First-principles data

| Compound | Space group | Case | Method | Remark | Result |
|---|---|---|---|---|---|
| VWRu | P4/nmm | - | PET-OMat-S (machine-learned potential) | without LO-TO splitting | ω_max(Γ) 273 cm⁻¹ |
| Zr4IrPt3Ga2Al2 | Imm2 | - | PET-OMAD-S (machine-learned potential) | - | E_form -0.91 eV atom⁻¹ |
| PtNiO2 | - | (11-20) surface slab, film thickness ~7 Å, plane indexed on the ordered lattice, Cr replacing the outermost Ni atoms | r2SCAN | - | work function φ 4.16 eV |
| PbCd4SeTe4 | Fmmm | - | PET-MAD-S 1.6 (machine-learned potential) | - | V/N 28.4 A^3/atom |
| La4SiAs2Se | P2/m | - | HSE12 | doubtful: the average over energy may be far from the value at the Fermi level itself, and can even change the other way | density of electronic states g(E) within roughly 0.4 eV on either side of the Fermi level 0.140 states/eV per atom |
| In3Ga2PSb4 | R3m | Bi dopant on a Sb site (BiSb) (site 2 of 4), 1-in-16 replacement | HSE06 | - | density of electronic states g(E) within roughly 0.4 eV on either side of the Fermi level 0.056 states/eV per atom |
| Hf3TaNb2C6 | C2/m | (010) surface, 14.4 Å film | HSE12s | doubtful: it includes the strain energy of another functional's geometry | γ_surf 3.65 J/m2 |
| MgPb2SSe2 | P3m1 | - | PBEsol | - | incompressibility 59 GPa |
| Ti6Ni7(10-11) surface | R-3m | 8.1 Å thick film | PBEsol | - | γ_surf 2.61 J/m2 |
| Fe5Si(010) surface | Cmmm | 5.9 Å thick film | PBEsol | - | mean distance to the closest neighbouring atom 2.365 Å; height difference between the highest and lowest nuclei in the film 3.850 Å; shortest interatomic distance 2.352 Å |
| Ta3Mo | Pmma | neutral Ta vacancy (site 2 of 3), 32-atom cell | r2SCAN | - | density of electronic states g(E) within roughly 0.4 eV on either side of the Fermi level 0.902 states/eV per atom |
| YPd4P2 | C2/m | Ni substituting for Pd (site 2 of 2), 1 in 16 | r2SCAN-L | - | density of electronic states g(E) within roughly 0.4 eV on either side of the Fermi level 0.405 states/eV per atom |